HSE06 predicts that CsPbVSe4 (space group P21/c) has a calculated least direct gap of 2.11 eV and a calculated band gap with spin-orbit coupling of 2.01 eV.
HSE06 predicts that Mg2CoO4 (space group Fd-3m) has a calculated least direct gap of 2.58 eV.
r²SCAN gives the (110) surface of HfZn3 (space group I4/mmm) a surface energy of 1.59 J/m2.
r2SCAN+U gives Cu2VO3 (space group Amm2) a density of 5.79 g/cm³, an energy above competing phases of 147 meV/atom and a states at Fermi level of 0.14 per eV per atom.
r2SCAN+rVV10 gives Zn3O2S (space group P3) a volume of 14.1 Å³/atom.
r²SCAN predicts that Al2WN4 (space group P4122) has a calculated least direct gap of 0.75 eV.
r²SCAN gives boron subarsenide (B6As) (space group Pmna) a volume of 9.5 Å³/atom.
r²SCAN gives Fe4Ni5Sn9 (space group Cmmm) a magnetic moment of 0.00 μB/atom.